## tungsten difluoride dioxide (WO$_2$F$_2$) (Cmcm)
r2SCAN+rVV10 results
mean electron mass: 1.20 m_e